When Lu_{Ba} in NbLaBa2O6 in C2/m, #12 (1-in-6 replacement) is calculated with SevenNet-0 (machine-learned potential), the ΔE_sub is -0.38 eV.

We ran DFT-LDA on Pb_{Al} (14-fold site) in Al3Ni2Pt in P4/mmm, #123 (1-in-12 replacement) (remark: doubtful: it includes the strain energy of another functional's geometry) and found that its ΔE_sub is 2.70 eV.

We ran r2SCAN meta-GGA on K substituting for Bi in rhombohedral Bi in R-3m (1 in 32) and found that its ΔE_sub is 0.11 eV.

We ran optB88-vdW on Bi substituting for Sn in SnGeSe3 in P-31m (1 in 6) (remark: doubtful: it includes the strain energy of another functional's geometry) and found that its ΔE_sub is -0.07 eV.

We ran optPBE-vdW on Pb_{Sn} in SnGe2As4 in P-42m, #111 (1-in-4 replacement) (remark: doubtful: it includes the strain energy of another functional's geometry) and found that its ΔE_sub is 0.57 eV.

We ran DFT (PBEsol) on In_{Al} (next to 2 P and 2 Sb) in Al2Ga6P7Sb in P1, #1 (1-in-4 replacement) and found that its ΔE_sub is 0.78 eV.

When In_{Tl} in TlKTe2 in I4/mcm, #140 (1-in-8 replacement) is calculated with r2SCAN+rVV10, the ΔE_sub is -0.89 eV.

We ran TM on N_{O} (site 6 of 6) in Sr2H3B5O11 in C2, #5 (1-in-22 replacement) (remark: doubtful: it includes the strain energy of another functional's geometry) and found that its ΔE_sub is 4.87 eV.

We ran HSE06+D3(BJ) on Zn_{Au} (6-fold site) in Au2BrI in Cmme, #67 (1-in-16 replacement) (remark: doubtful: it relaxed to a cell whose proportions differ from the given one's by over 8%) and found that its ΔE_sub is 0.23 eV.

We ran DFT-LDA on Se substituting for S (next to 1 Ca and 3 Mo) in CaMo6S8 in R-3 (1 in 16) (remark: doubtful: it includes the strain energy of another functional's geometry) and found that its ΔE_sub is 0.91 eV.

We ran r2SCAN meta-GGA on Au_{Al} in chalcopyrite AlCuS2 (1-in-8 replacement) and found that its ΔE_sub is 3.88 eV.

We ran BEEF-vdW on In substituting for Ge in Ru4GeSi3 in P4/mmm (1 in 4) (remark: doubtful: it includes the strain energy of another functional's geometry) and found that its ΔE_sub is 1.05 eV.

We ran DFT (PBEsol) on Ga_{Hg} in HgB4O7 in Pmn21, #31 (1-in-4 replacement) and found that its ΔE_sub is -1.27 eV.

When Li_{Mg} in In3CuIr2Mg3 in P-62m, #189 (1-in-9 replacement) is calculated with PET-OMat-S (machine-learned potential), the ΔE_sub is 0.28 eV.

When Li_{Mg} in Sc6Mg2O in Fm-3m, #225 (1-in-8 replacement) is calculated with HSE06 hybrid DFT (remark: doubtful: it includes the strain energy of another functional's geometry), the ΔE_sub is 0.82 eV.

When Ge_{Si} in PtY2Si3 in P6/mmm, #191 (1-in-12 replacement) is calculated with r2SCAN+SOC, the ΔE_sub is 0.27 eV.

We ran r2SCAN meta-GGA on Sr_{Ca} in CaSO4 in I41/a, #88 (1-in-8 replacement) and found that its ΔE_sub is -0.13 eV.

We ran HSE06 hybrid DFT on Bi_{Se} in Ga2ZnSe4 in P-42m, #111 (1-in-16 replacement) and found that its ΔE_sub is 2.29 eV.

When Ag_{Cu} (10-fold site) in Al5Cu3Ir2 in C2/m, #12 (1-in-12 replacement) is calculated with r2SCAN meta-GGA, the ΔE_sub is 0.67 eV.

When Si_{Al} (next to 2 Al) in Al3CuY3 in P-1, #2 (1-in-12 replacement) is calculated with HSE06 hybrid DFT, the ΔE_sub is -1.03 eV.

When P_{N} (5-fold site) in hexagonal Mg3BN3 (1-in-24 replacement) is calculated with DFT-LDA (remark: doubtful: it includes the strain energy of another functional's geometry), the ΔE_sub is 2.99 eV.

When As_{Ge} in LiNbO3-type ZnGeO3 in R3c, #161 (1-in-8 replacement) is calculated with DFT (PBEsol), the ΔE_sub is 2.53 eV.

When Cu substituting for Ni in ScNi2Al in Fm-3m (1 in 16) is calculated with PET-OMat-S (machine-learned potential), the ΔE_sub is 0.46 eV.

We ran HSE06 hybrid DFT on Zn_{Li} in CdLiPSe4 in I-4, #82 (1-in-5 replacement) (remark: doubtful: it includes the strain energy of another functional's geometry) and found that its ΔE_sub is 2.52 eV.